Q: What does GGA-PBE give for BaSrTi2O6 [Amm2] (+1.5% uniaxial strain along [001])?
A: The volume is 13.0 Å³ per atom.